Calculated properties

[B2GP-PLYP-D3(BJ)//ωB97X-D3(BJ)] gas-phase ion-pair formation e⁻ + CoCp(CO)2 → Co(CO)2⁺ + Cp⁻ + e⁻ (remark: not checked against measurements): minimum energy thermochemically required for the reaction at 0 K = 9.74 eV